Task: estimate the PBEsol result for Hf₂Ge (space group I4/mcm).
Answer: DOS within ~0.4 eV of EF 0.439 states/eV per atom

Task: estimate the PBEsol result for Ge substituting for Al in ThAl4C4 (space group I4/m) (1 in 12).
Answer: DOS within ~0.4 eV of EF 0.076 states/eV per atom